First-principles data

OH on unpassivated, bare Ir(111), coverage 0.98 × 10¹⁴ cm⁻², molecular state by RPA@PBEsol//r2SCAN+rVV10 → adsorption energy (negative if bound) -2.28 eV
β-Si3N4(0001) with 6.0 Cl and 6.0 NH per nm² and adsorbed H2O, coverage 0.67 × 10¹⁴ cm⁻², molecular state by RPBE-D3//r2SCAN+rVV10 (remark: not checked against measurements; at best metastable, as a reacted form is lower in r2SCAN+rVV10) → adsorption energy (negative if bound) -0.15 eV
C2F6 on unpassivated, bare Cu(111), coverage 1.14 × 10¹⁴ cm⁻², molecular state by vdW-DF2 (remark: the same calculation in r2SCAN+rVV10 missed its lab check) → adsorption energy (negative if bound) -0.20 eV
HBr adsorbate on a fluorinated m-ZrO2(-111) slab, 18.0 F atoms/nm², coverage 0.75 × 10¹⁴ cm⁻², molecular state by r2SCAN+rVV10 (remark: not checked against measurements; the surface is metastable, as it has a lower form) → adsorption energy (negative if bound) -0.38 eV
atomic O adsorbed on α-quartz SiO2(10-10) with 7.6 vicinal silanols per nm², coverage of 0.76 nm⁻² by ωB97M-V//r2SCAN+rVV10 (remark: the same calculation in r2SCAN+rVV10 missed its lab check; at best metastable, as a reacted form is lower in r2SCAN+rVV10; a bond of the surface opens) → adsorption energy (negative if bound) -1.08 eV, adsorption energy (against half a free O2 molecule) 1.60 eV
HF adsorbed on GaAs(100)-(2×2), ending in As-S pairs, coverage 0.78 × 10¹⁴ cm⁻², molecular state by ωB97M-V//r2SCAN+rVV10 (remark: not checked against measurements) → adsorption energy (negative if bound) -0.36 eV
H2 adsorbed on the Rh(111) surface precovered with 6.0 × 10^14 I atoms/cm², supercell area of 1.01 nm² by rev-vdW-DF2 (remark: this method missed its lab check on clean surfaces) → adsorption energy (negative if bound) -0.27 eV
atomic S adsorbed on hydroxylated monoclinic HfO2(-111), with 2.3 terminal OH and 2.3 bridging OH per nm², coverage of 0.76 nm⁻² by HSE06-D3//r2SCAN+rVV10 (remark: not checked against measurements; a bond of the surface opens) → adsorption energy (negative if bound) -2.33 eV
MoO2Cl2 at the mono-Cl-terminated Si(111) surface, one Cl per topmost Si, coverage 0.87 × 10¹⁴ cm⁻², molecular state by HSE06-D3//r2SCAN+rVV10 (remark: not checked against measurements) → adsorption energy (negative if bound) -0.41 eV
SiH3(NMe2) adsorbed on Ru(0001), with a full layer of H in fcc hollows, coverage 0.99 × 10¹⁴ cm⁻², molecular state by rev-vdW-DF2 (remark: not checked against measurements) → adsorption energy (negative if bound) -0.42 eV
CH2 adsorbed on the clean α-Al2O3(0001) surface, coverage 0.73 × 10¹⁴ cm⁻², molecular state by rev-vdW-DF2//r2SCAN+rVV10 (remark: not checked against measurements) → adsorption energy (negative if bound) -3.05 eV
CH4 on Ge(100)-(2×1) with each dimer atom capped by a single H, coverage 0.78 × 10¹⁴ cm⁻², molecular state by r2SCAN+rVV10 (remark: not checked against measurements) → adsorption energy (negative if bound) -0.13 eV
WOI3 adsorbed on Si-terminated tetragonal WSi2(112) by optB88-vdW//rev-vdW-DF2 (remark: the same calculation in rev-vdW-DF2 missed its lab check; the surface itself rearranges; some starts fell apart, so it may be short-lived) → adsorption energy (negative if bound) -3.67 eV, formation energy (against W(s), HI(g), H2O(g) and H2(g)) -4.44 eV
B2H6 adsorbed on the hydroxylated anatase TiO2 (001) surface (4.7 terminal OH nm⁻²), coverage 0.78 × 10¹⁴ cm⁻², molecular state by HSE06-D3//r2SCAN+rVV10 (remark: not checked against measurements; the real surface's reconstruction is left out) → adsorption energy (negative if bound) -0.38 eV
AlMe2Cl adsorbed on hydroxylated rutile SnO2(110), with 4.7 terminal OH and 4.7 bridging OH per nm², coverage 0.78 per nm², intact by HSE06-D3//r2SCAN+rVV10 (remark: not checked against measurements; depends on the slab's thickness; counts from the monomer, though the vapour can be largely dimers; at best metastable, as a reacted form is lower in r2SCAN+rVV10; a bond of the surface opens) → adsorption energy (negative if bound) -1.97 eV
Mo(321) with adsorbed CH3F by RPBE//rev-vdW-DF2 (remark: the same calculation in rev-vdW-DF2 missed its lab check) → adsorption energy (negative if bound) -0.07 eV, formation energy (against CH4(g), HF(g) and H2(g)) 1.14 eV